Computed values

Crystal & Symmetry & Method & Result \\
\hline
orthorhombic Ac$_{2}$In(SH)S$_{4}$ & Cmc2$_{1}$ & r²SCAN shifted to the HSE06 gap & calculated onset energy in excess of the band gap E$_{g}$ 0.28 eV; lowest photon energy with direct absorption coefficient α$_{dir}$ ≥ 10 μm⁻¹ 3.77 eV; α at 589 nm (direct transitions only) 0.00 per μm; limiting efficiency of a 0.5-micrometre-thick solar cell based on the direct absorption spectrum 10.2 % \\
orthorhombic BaCu$_{2}$Zn$_{2}$As$_{3}$ & Cmcm & DFT (r2SCAN) & interband ε$_{2}$ at 3 eV 16; interband ε$_{2}$ at 5 eV 9.4 \\
orthorhombic TiCrB$_{2}$ & Amm2 & DFT (r2SCAN) & mean atoms-in-molecules (AIM) basin volume for Ti 8.4 Å^3; mean atoms-in-molecules (AIM) basin volume for Cr 10.2 Å^3; mean atoms-in-molecules (AIM) basin volume for B 9.2 Å^3 \\
hexagonal Y$_{5}$CuBi$_{3}$ & P$\bar{6}$2m & r²SCAN+rVV10 & Drude plasma energy ħΩ_p 2.35 eV; root mean square (RMS) electron velocity on the Fermi surface 2.79 ×10⁵ m/s; ρ$_{0}$ × λ 27.4 ×10⁻¹⁶ Ω m²; lowest Drude plasma frequency 1.78 eV; largest intraband plasma frequency 3.20 eV; product of bulk resistivity and mean free path (ρ$_{0λ}$) along the optimal axis 16.8 ×10⁻¹⁶ Ω m² \\
orthorhombic CaAu$_{2}$In$_{4}$ & Cmmm & DFT (r2SCAN) & Bader partial charge averaged over Ca sites 1.50 e; Bader partial charge averaged over Au sites -1.04 e; Bader partial charge averaged over In sites 0.14 e \\
tetragonal CaRuGe & P4/nmm & DFT (r2SCAN) & C$_{11}$ 156 GPa; C$_{12}$ 48.6 GPa; C$_{13}$ 43.9 GPa; C$_{33}$ 83.7 GPa; C$_{44}$ 32.7 GPa; C$_{66}$ 74.2 GPa \\
rhombohedral CaLaTeSe & R3m & r²SCAN+rVV10 & width of the energy range where the principal components of Re ε differ in sign 0.00 eV; absorptive part ε$_{2}$ of the interband dielectric function averaged from 800 to 2500 nm 4.1 \\
monoclinic Na$_{2}$CdMoF$_{8}$ & C2/m & hybrid DFT (HSE06) & calculated E$_{g}$ 2.38 eV \\
CsMgAlH6 & Imma & DFT (r2SCAN) & m*$_{DOS}$ (electrons) 1.8 m0; CB effective density of states at 300 K 5.9e+19 cm⁻³; energy distance from the lowest conduction band to the next 0.06 eV; m$_{h}$* 1.1 m0; m*$_{DOS}$,h 2.4 m0; valence band effective density of states N$_{v}$ at 300 K 9.3e+19 cm⁻³ \\
Tl3Mn2SbSe6 & C2/m & r²SCAN+rVV10 & site-resolved magnetic moment (Mn) 4.15 Bohr magnetons \\
monoclinic K$_{2}$SrHfTe$_{4}$ & P2/m & r²SCAN+rVV10 & mean atoms-in-molecules (AIM) basin volume for K 22.8 Å^3; mean atoms-in-molecules (AIM) basin volume for Sr 19.8 Å^3; mean atoms-in-molecules (AIM) basin volume for Hf 15.8 Å^3; mean atoms-in-molecules (AIM) basin volume for Te 50.2 Å^3 \\
rhombohedral CsPb$_{2}$PuO$_{6}$ & R3 & DFT (r2SCAN) & hull distance 107 meV atom⁻¹; cohesive energy (E$_{coh}$) 4.52 eV atom⁻¹; ρ$_{calc}$ 7.34 g/cm3; formation energy with SOC -1.861 eV atom⁻¹ \\